Relaxed structures from a DFT study of Ge on C's site at the Frank partial of interstitial type in C (Fd-3m)

They can include metastable forms and reference structures, such as a clean host or a free molecule. Learned potentials proposed many of the starting structures, and made any amorphous part.

The defect in the dipole's cell (C623Ge), relaxed in r2SCAN:
624
Lattice="13.1884 -13.3421 0.0001 13.2961 13.3421 0.0001 0 0 10.0687" pbc="T T T"
C 16.674 -8.156 0.002
C 16.7 -6.631 0.025
C 12.283 -6.462 0.006
C 18.182 -6.261 0.044
C 9.328 -6.073 0.003
C 13.759 -5.961 0.02
C 9.31 -4.507 0.027
C 13.768 -4.42 0.045
C 19.693 -4.359 0.039
C 10.789 -3.917 0.045
C 18.283 1.964 0.048
C 15.308 3.93 0.044
C 12.331 4.428 0.048
C 16.789 4.521 0.026
C 12.344 5.968 0.021
C 16.775 6.084 0.002
C 7.924 6.25 0.046
C 13.82 6.472 0.007
C 9.405 6.628 0.027
C 9.434 8.156 0.002
C 18.206 -4.706 0.055
C 15.262 -3.954 0.06
C 19.743 -2.813 0.053
C 15.282 -2.384 0.087
C 10.779 -2.347 0.077
C 7.779 -1.946 0.083
C 16.783 -1.922 0.104
C 12.285 -1.817 0.084
C 16.723 -0.267 0.135
C 12.293 -0.249 0.11
C 13.793 0.26 0.107
C 18.134 0.295 0.117
C 13.807 1.828 0.083
C 9.315 1.924 0.125
C 10.815 2.392 0.095
C 15.311 2.362 0.073
C 6.369 2.743 0.09
C 10.837 3.957 0.065
C 6.423 4.322 0.069
C 7.897 4.689 0.066
C 9.324 0.306 0.19
C 7.85 -0.163 0.294
C 5.334 -0.903 1.008
C 23.586 -1.253 1.144
C 3.88 -0.723 1.074
C 22.256 -0.704 1.099
C 3.871 0.713 1.095
C 22.259 0.735 1.071
C 20.822 0.939 1.064
C 2.537 1.259 1.145
C 13.005 -12.576 1.159
C 15.851 -10.584 1.205
C 11.591 -10.528 1.193
C 13.011 -10.008 1.206
C 8.636 -8.697 1.223
C 13.015 -8.494 1.234
C 10.093 -8.067 1.234
C 14.474 -8.014 1.247
C 7.133 -6.307 1.243
C 7.114 -4.751 1.246
C 4.122 -3.137 1.191
C 21.957 -3.109 1.225
C 23.452 -2.752 1.205
C 5.55 -2.391 1.183
C 24.922 1.278 1.155
C 20.558 2.407 1.197
C 4.158 3.114 1.224
C 21.99 3.149 1.197
C 18.989 4.757 1.248
C 18.971 6.314 1.243
C 11.632 8.019 1.248
C 16.015 8.079 1.232
C 13.093 8.502 1.233
C 17.472 8.708 1.219
C 13.101 10.016 1.205
C 14.523 10.537 1.191
C 14.496 12.073 1.153
C 13.116 12.585 1.159
C 17.395 -8.727 1.258
C 18.912 -6.855 1.306
C 10.072 -6.537 1.257
C 14.49 -6.494 1.273
C 15.971 -6.065 1.289
C 11.542 -5.964 1.271
C 20.417 -4.949 1.299
C 15.99 -4.52 1.312
C 11.536 -4.417 1.297
C 17.471 -4.116 1.326
C 8.565 -4.038 1.29
C 13.028 -3.895 1.31
C 17.518 -2.544 1.348
C 8.533 -2.42 1.331
C 13.034 -2.339 1.337
C 19.057 -2.297 1.34
C 10.031 -1.832 1.346
C 16.055 1.851 1.344
C 13.062 2.35 1.339
C 17.554 2.434 1.33
C 13.072 3.905 1.312
C 17.534 4.047 1.291
C 8.618 4.093 1.335
C 14.564 4.43 1.298
C 10.105 4.512 1.318
C 5.697 4.935 1.306
C 14.561 5.975 1.271
C 10.129 6.062 1.291
C 11.613 6.497 1.275
C 16.032 6.549 1.256
C 7.199 6.846 1.306
C 8.716 8.728 1.259
C 14.543 -1.838 1.351
C 14.539 -0.263 1.377
C 10.057 -0.234 1.411
C 11.55 0.276 1.379
C 16.027 0.26 1.401
C 11.556 1.85 1.355
C 7.085 2.096 1.42
C 8.581 2.501 1.373
Ge 18.995 -0.45 1.585
C 7.121 0.435 1.664
C 5.734 -0.068 2.157
C 20.547 0.147 2.303
C 4.639 1.046 2.343
C 13.679 -12.064 2.422
C 3.358 -2.73 2.436
C 3.254 -1.243 2.364
C 21.531 -1.019 2.38
C 1.865 -0.753 2.399
C 24.264 -0.748 2.411
C 1.86 0.756 2.406
C 24.263 0.763 2.404
C 22.88 1.255 2.378
C 22.759 2.741 2.442
C 12.443 12.072 2.423
C 13.716 -10.526 2.459
C 10.871 -10.031 2.458
C 15.158 -10.046 2.47
C 10.84 -8.528 2.486
C 15.193 -8.547 2.5
C 16.675 -8.154 2.52
C 12.288 -7.986 2.498
C 7.867 -6.742 2.502
C 16.702 -6.628 2.543
C 12.284 -6.461 2.524
C 9.329 -6.072 2.52
C 13.76 -5.96 2.537
C 9.311 -4.507 2.544
C 6.379 -4.321 2.492
C 6.322 -2.763 2.478
C 21.257 -2.508 2.481
C 4.865 2.519 2.476
C 19.785 2.775 2.495
C 19.724 4.33 2.499
C 16.789 4.522 2.546
C 21.188 5.064 2.49
C 12.344 5.968 2.539
C 16.774 6.085 2.519
C 13.82 6.472 2.524
C 9.405 6.629 2.545
C 18.238 6.752 2.501
C 13.82 7.996 2.498
C 9.434 8.157 2.52
C 18.216 8.288 2.486
C 15.27 8.539 2.484
C 10.916 8.553 2.501
C 15.243 10.043 2.455
C 10.956 10.053 2.471
C 12.399 10.534 2.459
C 18.184 -6.257 2.565
C 18.21 -4.697 2.581
C 13.77 -4.418 2.563
C 19.698 -4.348 2.59
C 15.265 -3.951 2.578
C 10.789 -3.917 2.562
C 19.76 -2.793 2.588
C 15.288 -2.38 2.606
C 10.779 -2.347 2.594
C 7.779 -1.946 2.6
C 16.794 -1.915 2.636
C 12.286 -1.816 2.601
C 12.294 -0.248 2.628
C 13.793 0.26 2.629
C 13.807 1.828 2.603
C 9.315 1.924 2.642
C 18.294 1.97 2.634
C 10.815 2.392 2.613
C 15.311 2.363 2.597
C 6.37 2.743 2.607
C 15.308 3.931 2.563
C 10.837 3.957 2.582
C 6.423 4.323 2.587
C 12.332 4.428 2.565
C 7.898 4.69 2.584
C 7.924 6.251 2.566
C 16.747 -0.26 2.731
C 9.324 0.306 2.707
C 7.85 -0.163 2.811
C 18.165 0.322 2.96
C 5.333 -0.903 3.525
C 3.88 -0.723 3.591
C 22.283 -0.7 3.645
C 3.87 0.713 3.612
C 22.283 0.741 3.633
C 20.841 0.933 3.573
C 13.007 -12.576 3.679
C 15.852 -10.584 3.723
C 11.593 -10.527 3.712
C 13.013 -10.006 3.724
C 8.639 -8.695 3.741
C 4.122 -3.136 3.708
C 21.957 -3.108 3.742
C 23.455 -2.752 3.727
C 5.55 -2.391 3.7
C 23.602 -1.253 3.679
C 2.537 1.259 3.662
C 24.925 1.279 3.677
C 20.574 2.411 3.714
C 4.158 3.114 3.741
C 21.995 3.152 3.717
C 16.015 8.079 3.749
C 17.472 8.708 3.736
C 13.101 10.016 3.723
C 14.523 10.538 3.708
C 14.497 12.073 3.671
C 13.117 12.585 3.679
C 17.395 -8.726 3.776
C 13.017 -8.492 3.751
C 10.094 -8.066 3.751
C 14.477 -8.011 3.764
C 18.913 -6.853 3.825
C 10.073 -6.536 3.774
C 14.493 -6.489 3.791
C 7.134 -6.305 3.76
C 15.977 -6.056 3.806
C 11.543 -5.963 3.788
C 20.416 -4.946 3.824
C 7.115 -4.75 3.763
C 16 -4.505 3.83
C 11.536 -4.417 3.814
C 17.49 -4.09 3.846
C 8.565 -4.037 3.807
C 13.027 -3.895 3.827
C 8.533 -2.42 3.848
C 13.071 3.905 3.829
C 17.53 4.061 3.816
C 14.563 4.43 3.816
C 10.105 4.512 3.835
C 18.989 4.765 3.768
C 5.697 4.935 3.824
C 14.56 5.976 3.788
C 10.129 6.062 3.809
C 18.971 6.317 3.761
C 11.613 6.497 3.792
C 16.032 6.55 3.774
C 7.199 6.848 3.827
C 11.632 8.019 3.765
C 13.093 8.502 3.751
C 8.717 8.73 3.777
C 17.526 -2.49 3.881
C 13.032 -2.34 3.854
C 19.021 -2.087 3.918
C 10.031 -1.832 3.863
C 14.539 -1.84 3.87
C 14.526 -0.264 3.904
C 10.056 -0.234 3.928
C 16.003 0.249 3.939
C 11.55 0.276 3.897
C 11.556 1.85 3.873
C 16.05 1.854 3.872
C 7.085 2.096 3.937
C 13.062 2.35 3.857
C 8.581 2.501 3.891
C 17.554 2.465 3.864
C 8.618 4.094 3.852
C 18.978 -0.367 4.207
C 7.121 0.435 4.181
C 5.734 -0.068 4.674
C 20.389 0.1 4.697
C 13.68 -12.064 4.941
C 3.254 -1.243 4.881
C 21.48 -1.035 4.873
C 1.866 -0.753 4.917
C 24.271 -0.748 4.936
C 1.861 0.756 4.924
C 24.269 0.764 4.931
C 4.639 1.047 4.86
C 22.887 1.258 4.904
C 12.448 12.072 4.946
C 13.717 -10.525 4.977
C 10.873 -10.03 4.978
C 15.159 -10.045 4.987
C 10.841 -8.527 5.004
C 15.195 -8.546 5.018
C 16.676 -8.152 5.036
C 12.289 -7.985 5.016
C 7.868 -6.741 5.019
C 12.285 -6.46 5.041
C 9.329 -6.072 5.037
C 6.379 -4.32 5.009
C 6.322 -2.763 4.995
C 3.358 -2.73 4.953
C 21.247 -2.509 4.993
C 4.865 2.519 4.993
C 22.762 2.744 4.963
C 19.789 2.78 5.004
C 19.727 4.335 5.013
C 21.188 5.066 5.007
C 16.773 6.089 5.039
C 13.82 6.472 5.041
C 18.238 6.754 5.019
C 13.82 7.997 5.015
C 9.434 8.158 5.037
C 18.216 8.289 5.003
C 15.269 8.54 5.001
C 10.916 8.553 5.019
C 15.243 10.043 4.973
C 10.956 10.052 4.99
C 12.4 10.534 4.978
C 16.703 -6.624 5.06
C 18.185 -6.252 5.081
C 13.761 -5.959 5.054
C 18.21 -4.686 5.095
C 9.311 -4.507 5.061
C 13.77 -4.418 5.08
C 19.686 -4.321 5.096
C 10.789 -3.917 5.079
C 15.265 -3.949 5.095
C 19.739 -2.733 5.11
C 15.283 -2.383 5.124
C 10.778 -2.347 5.111
C 7.779 -1.946 5.117
C 12.284 -1.817 5.118
C 12.29 -0.249 5.147
C 13.787 0.259 5.148
C 13.804 1.829 5.122
C 18.319 1.977 5.127
C 10.814 2.392 5.13
C 15.31 2.363 5.115
C 6.37 2.743 5.124
C 15.307 3.933 5.082
C 10.837 3.957 5.099
C 6.423 4.323 5.104
C 12.331 4.428 5.083
C 16.787 4.529 5.066
C 7.897 4.69 5.101
C 12.343 5.968 5.056
C 7.923 6.252 5.083
C 9.405 6.629 5.062
C 16.785 -1.914 5.152
C 16.767 -0.295 5.226
C 9.323 0.306 5.224
C 9.315 1.924 5.159
C 7.85 -0.163 5.328
C 18.25 0.179 5.353
C 5.334 -0.903 6.042
C 3.88 -0.723 6.108
C 22.246 -0.704 6.14
C 3.871 0.713 6.13
C 22.241 0.734 6.121
C 20.785 0.916 6.052
C 13.008 -12.576 6.199
C 15.852 -10.584 6.24
C 11.593 -10.527 6.23
C 13.013 -10.006 6.242
C 4.122 -3.136 6.225
C 23.449 -2.751 6.242
C 5.55 -2.391 6.217
C 23.581 -1.252 6.186
C 2.538 1.259 6.18
C 24.926 1.278 6.196
C 20.561 2.404 6.225
C 21.991 3.148 6.232
C 13.102 10.015 6.241
C 14.523 10.537 6.226
C 14.498 12.073 6.19
C 13.119 12.585 6.198
C 8.637 -8.696 6.257
C 17.395 -8.726 6.292
C 13.017 -8.492 6.269
C 10.093 -8.067 6.268
C 14.477 -8.011 6.282
C 18.912 -6.851 6.34
C 10.072 -6.537 6.291
C 14.493 -6.489 6.307
C 7.134 -6.305 6.277
C 15.977 -6.056 6.323
C 11.542 -5.964 6.305
C 20.41 -4.933 6.335
C 7.115 -4.75 6.28
C 15.998 -4.506 6.347
C 11.535 -4.417 6.331
C 8.564 -4.037 6.324
C 13.027 -3.895 6.344
C 21.951 -3.108 6.258
C 4.158 3.115 6.258
C 13.07 3.906 6.346
C 17.534 4.057 6.326
C 14.562 4.432 6.332
C 18.99 4.764 6.282
C 5.697 4.936 6.34
C 14.56 5.977 6.306
C 10.129 6.062 6.325
C 18.971 6.318 6.278
C 11.613 6.497 6.309
C 16.031 6.553 6.291
C 7.196 6.853 6.34
C 11.632 8.019 6.282
C 16.014 8.081 6.266
C 13.093 8.502 6.268
C 8.713 8.731 6.292
C 17.472 8.709 6.254
C 17.487 -4.09 6.362
C 17.521 -2.495 6.397
C 8.532 -2.42 6.365
C 13.031 -2.34 6.371
C 19.019 -2.09 6.439
C 10.03 -1.833 6.38
C 14.537 -1.841 6.385
C 14.535 -0.267 6.411
C 10.054 -0.234 6.445
C 16.032 0.244 6.441
C 11.546 0.276 6.413
C 16.062 1.847 6.38
C 11.554 1.85 6.389
C 13.059 2.351 6.373
C 17.566 2.444 6.367
C 8.581 2.5 6.408
C 8.617 4.093 6.369
C 10.105 4.512 6.352
C 7.085 2.095 6.454
C 18.98 -0.42 6.683
C 7.121 0.435 6.699
C 5.734 -0.068 7.191
C 20.376 0.079 7.193
C 3.255 -1.243 7.399
C 21.471 -1.04 7.383
C 1.867 -0.753 7.434
C 24.256 -0.748 7.446
C 1.862 0.756 7.441
C 24.253 0.762 7.439
C 4.64 1.046 7.378
C 22.862 1.251 7.408
C 13.681 -12.064 7.458
C 13.717 -10.526 7.494
C 10.869 -10.033 7.493
C 15.159 -10.046 7.505
C 10.839 -8.529 7.521
C 15.194 -8.546 7.535
C 12.288 -7.987 7.533
C 7.867 -6.741 7.536
C 6.379 -4.32 7.526
C 6.322 -2.763 7.513
C 3.358 -2.73 7.471
C 21.243 -2.513 7.509
C 4.865 2.518 7.51
C 22.754 2.739 7.477
C 19.784 2.775 7.516
C 19.726 4.332 7.529
C 21.187 5.065 7.523
C 18.238 6.753 7.536
C 13.82 7.997 7.533
C 18.216 8.289 7.521
C 15.27 8.54 7.519
C 10.915 8.553 7.535
C 15.243 10.043 7.49
C 10.954 10.053 7.505
C 12.397 10.534 7.493
C 12.439 12.072 7.459
C 16.676 -8.153 7.553
C 16.702 -6.626 7.577
C 12.284 -6.461 7.558
C 18.184 -6.254 7.596
C 9.328 -6.073 7.554
C 13.76 -5.96 7.571
C 18.208 -4.691 7.61
C 9.31 -4.507 7.579
C 13.768 -4.42 7.597
C 19.684 -4.326 7.611
C 15.263 -3.951 7.611
C 10.788 -3.917 7.596
C 19.734 -2.741 7.628
C 15.28 -2.385 7.64
C 10.778 -2.347 7.628
C 7.779 -1.946 7.634
C 12.283 -1.817 7.635
C 13.804 1.828 7.633
C 18.319 1.97 7.627
C 10.814 2.392 7.647
C 15.31 2.362 7.624
C 6.369 2.743 7.641
C 15.307 3.932 7.594
C 10.837 3.957 7.616
C 6.423 4.322 7.62
C 12.331 4.428 7.6
C 16.787 4.528 7.577
C 7.897 4.689 7.616
C 12.343 5.968 7.573
C 16.773 6.088 7.553
C 7.923 6.251 7.597
C 13.82 6.472 7.559
C 9.404 6.629 7.578
C 9.433 8.157 7.553
C 16.781 -1.92 7.664
C 16.764 -0.298 7.727
C 12.289 -0.249 7.659
C 9.323 0.306 7.742
C 13.785 0.258 7.656
C 9.315 1.924 7.677
C 7.85 -0.163 7.846
C 18.25 0.168 7.813
C 5.334 -0.903 8.56
C 3.881 -0.723 8.625
C 3.871 0.713 8.647
C 22.232 0.729 8.634
C 20.777 0.912 8.568
C 13.005 -12.576 8.711
C 11.591 -10.528 8.745
C 4.122 -3.137 8.743
C 5.55 -2.391 8.735
C 23.575 -1.253 8.701
C 22.238 -0.708 8.655
C 2.538 1.259 8.697
C 24.921 1.278 8.706
C 20.556 2.399 8.74
C 21.988 3.146 8.747
C 14.523 10.537 8.743
C 14.496 12.073 8.705
C 13.116 12.584 8.712
C 15.852 -10.584 8.757
C 13.012 -10.007 8.758
C 8.635 -8.698 8.774
C 17.395 -8.727 8.809
C 13.016 -8.493 8.785
C 10.092 -8.068 8.785
C 14.476 -8.013 8.799
C 10.071 -6.538 8.808
C 14.491 -6.491 8.824
C 7.133 -6.306 8.795
C 15.975 -6.06 8.84
C 11.542 -5.965 8.822
C 20.413 -4.952 8.846
C 7.114 -4.751 8.797
C 11.535 -4.418 8.848
C 8.565 -4.037 8.841
C 21.953 -3.113 8.774
C 23.448 -2.753 8.757
C 4.158 3.114 8.775
C 17.53 4.057 8.834
C 14.563 4.43 8.848
C 18.988 4.761 8.797
C 14.56 5.976 8.822
C 10.129 6.062 8.842
C 18.971 6.316 8.795
C 11.613 6.497 8.826
C 16.032 6.55 8.808
C 11.632 8.019 8.799
C 16.015 8.079 8.784
C 13.093 8.502 8.785
C 8.714 8.726 8.807
C 17.472 8.708 8.771
C 13.101 10.015 8.757
C 18.911 -6.856 8.856
C 15.995 -4.51 8.863
C 17.483 -4.099 8.877
C 13.026 -3.896 8.861
C 17.516 -2.504 8.908
C 8.533 -2.42 8.882
C 13.03 -2.341 8.888
C 19.011 -2.111 8.947
C 10.031 -1.833 8.898
C 14.535 -1.842 8.899
C 14.524 -0.266 8.915
C 15.998 0.244 8.935
C 11.55 0.276 8.93
C 11.556 1.85 8.906
C 16.049 1.851 8.886
C 13.061 2.35 8.889
C 8.581 2.501 8.925
C 17.553 2.457 8.865
C 13.071 3.905 8.863
C 8.618 4.093 8.886
C 10.105 4.512 8.869
C 5.697 4.934 8.856
C 7.198 6.844 8.852
C 10.056 -0.234 8.962
C 7.085 2.096 8.972
C 18.946 -0.399 9.148
C 7.121 0.435 9.216
C 5.735 -0.068 9.708
C 20.359 0.065 9.704
C 3.254 -1.243 9.915
C 21.461 -1.047 9.903
C 1.865 -0.753 9.95
C 24.258 0.762 9.95
C 4.64 1.046 9.895
C 22.871 1.254 9.915
C 13.679 -12.065 9.973
C 13.716 -10.527 10.01
C 10.869 -10.032 10.009
C 15.158 -10.047 10.021
C 10.839 -8.529 10.037
C 12.287 -7.987 10.05
C 6.379 -4.321 10.043
C 6.322 -2.763 10.03
C 3.358 -2.73 9.988
C 21.245 -2.528 10.024
C 24.261 -0.749 9.958
C 1.86 0.756 9.957
C 4.865 2.518 10.028
C 22.755 2.74 9.991
C 19.782 2.767 10.031
C 19.723 4.326 10.045
C 21.186 5.062 10.04
C 13.82 7.996 10.049
C 18.216 8.288 10.038
C 15.27 8.539 10.036
C 15.243 10.042 10.007
C 10.955 10.052 10.021
C 12.398 10.534 10.009
C 12.441 12.072 9.972
C 15.193 -8.548 10.052
C 7.866 -6.743 10.053
C 18.238 6.751 10.053
C 10.916 8.553 10.052
